Simulation summary

| Formula | Symmetry | Case | Functional | Remark | Ionization energy [eV] |
|---|---|---|---|---|---|
| In4GaAs3Sb2 | Cm, No. 8 | (010) surface plane, t_film = 4.4 Å | HSE06 | - | 5.36 |
| GeSi2 | I4_1/amd, No. 141 | (100) surface plane, hydrogen-terminated film, 7.8 Å thick | HSE12s | - | 5.02 |
| Sn2S3Se | Cm | sheet, 2 layers | r²SCAN+D3(BJ) | doubtful | 6.76 |
| SnZnSSe | R3m, No. 160 | isolated sheet, 2-layer stack | HSE06@PBE | doubtful | 5.67 |